{"compound": "tetragonal ordered Ga0.2Al0.8SbO4", "space_group": "I4_1md, No. 109", "method": "r²SCAN", "atomic volume [Å³ per atom]": 10.3}
{"compound": "trigonal CsHg3As2", "space_group": "P-3m1, No. 164", "method": "r²SCAN", "E_f [eV atom⁻¹]": -0.11}
{"compound": "NaSbSe2", "space_group": "C2/c", "method": "HSE06", "calculated band gap [eV]": 1.18, "experiment": "NaSbSe2 (Fm-3m): band gap 1.3 eV (298 K, approximate)"}
{"compound": "monoclinic AgNO3·H2O", "space_group": "C2, No. 5", "method": "r²SCAN+D4", "electron band mass [m0]": 1.17}
{"compound": "Ag3BeTeI3", "space_group": "R3m", "method": "r²SCAN", "atomic volume [Å³ per atom]": 32.1}
{"compound": "hexagonal DyIr3B2", "space_group": "P6/mmm, No. 191", "method": "r²SCAN", "incompressibility [GPa]": 266}
{"compound": "tetragonal SrCu2Si2", "space_group": "I4/mmm, No. 139", "system": "compare: mixture", "method": "PBEsol against the same mixture", "PBEsol energy relative to the mixture of competing phases [meV atom⁻¹]": -9}
{"compound": "tetragonal La2Be2GeO7", "space_group": "P-42_1m, No. 113", "method": "Boltzmann equation in r²SCAN", "off-diagonal share of the lattice thermal conductivity at 300 K from r2SCAN Boltzmann transport [%]": 6, "average lattice thermal conductivity at 300 K from the Boltzmann transport equation with r2SCAN [W m-1 K-1]": 6.86, "ratio of maximum to minimum directional lattice thermal conductivity at 300 K from the Boltzmann transport equation with the r2SCAN functional": 1.07, "lattice contribution to the thermal conductivity along the least conducting axis at 300 K, calculated by solving the BTE with the r²SCAN functional [W m-1 K-1]": 6.70, "r2SCAN Boltzmann-equation mean phonon linewidth relative to frequency at 300 K [%]": 2.0, "r2SCAN κ_ph at 300 K for a crystallite size of 20 nm [W m-1 K-1]": 2.2}